Calculated properties

Calculations on the reaction [C4H12NSi]* + Mo(NtBu)2(NMe2)2 → NMe2* + [C4H12NSi]Mo(NtBu)2(NMe2)* (Mo(NtBu)2(NMe2)2 = bis(tert-butylimido)bis(dimethylamido)molybdenum) at a full inhibitor layer of bis(dimethylamino)dimethylsilane (bound by SiMe2(NMe2)2 → SiC4H12N* + C2H6N*; 1.3 per nm²) on clean tungsten (110) surface (1.48 nm² surface unit cell, gas-phase pressure of 10 Pa) with transition-state theory on rev-vdW-DF2//r2SCAN+rVV10 (remark: not checked against measurements; a higher saddle may lie on the way; with estimated vibrations) yield a common logarithm of the forward reaction rate coefficient (per second, from the adsorbed state) at 250 °C of -23.3.

Calculations on an N atom (bonded to H and 2 Si, and to Si of the surface) of intact adsorbed SiMe3(NHSiMe3) on dried amorphous SiO2, with strained, exposed Si and 1.4 free OH per nm² (coverage 0.69 per nm²) with r2SCAN on r2SCAN+rVV10 geometries (remark: one small patch, and a learned potential made the glass; the surface is metastable, as it has a lower form) yield a ground-state Bader charge of N of -1.99 e, a net Bader charge of the core-ionized nitrogen atom, core-hole charge included of -1.59 e and a Bader electrons gained by the adsorbate upon core-hole creation (overestimates the charge transfer) of 0.15.

With HSE, we obtain for interstitial H next to interstitial O in 4H-SiC (P63mc) (4H polytype, charge 0, spin 1/2, about C1 symmetry, nucleus: Si with 3 C at 1.83 to 1.89 Å and 1 O at 1.87 Å, with the most spin) (remark: this charge is never the stable one; the isotropic part lacks core polarization) a smallest-magnitude principal value of the ²⁹Si hyperfine tensor of -14.5 MHz, an intermediate-magnitude principal value of the ²⁹Si hyperfine tensor of -14.7 MHz and a ²⁹Si HF tensor principal value Aii (largest in magnitude) of -90.7 MHz.

Calculations on a 5-layer stack of H-MoTe2 in AbA CaC AbA CaC AbA stacking (site letters run upward through the stack, cations lowercase and anions uppercase) with rev-vdW-DF2 (remark: not checked against measurements) yield a valence band maximum with respect to the top-surface vacuum level of -5.022 eV and a CBM vs. vacuum (top surface) of -4.197 eV.